crystal & symmetry & system & method & remark & Q at fixed vacancy concentration [eV] \\
\hline
zirconium boride & P6/mmm & potassium diffusing by the vacancy mechanism, on the Zr sublattice, in a pair with one Zr vacancy & DFT (r2SCAN) & this method missed its lab check; may not be converged with the cell's size & 5.32 \\
TaN & P-62m & W migration by the vacancy mechanism, on Ta's site, paired with a vacancy of Ta & DFT (r2SCAN) & this method missed its lab check; may not be converged with the cell's size; a lower path may be missing & 3.95 \\
molybdenum monophosphide & P-6m2 & gallium diffusing by the vacancy mechanism, on the P sublattice, in a pair with one P vacancy & optB86b-vdW on r²SCAN geometries & the same calculation in r2SCAN missed its lab check & 1.92 \\
zirconium(IV) carbide & Fm-3m & tin diffusing by the vacancy mechanism, on the C sublattice, in a pair with one C vacancy & optB86b-vdW on r²SCAN geometries & the same calculation in r2SCAN missed its lab check & 2.99 \\